{"formula": "Cs₂LiTaO₄", "sg": "Pca2₁", "case": "gap: HSE06, wavelength: 470, thickness: 500", "xc": "r2SCAN with independent particles and HSE06's gap, at 470 nm", "refractive index n at 470 nm (below the direct band gap)": 1.81, "Δn at 470 nm (for hν < direct E_g)": 0.002}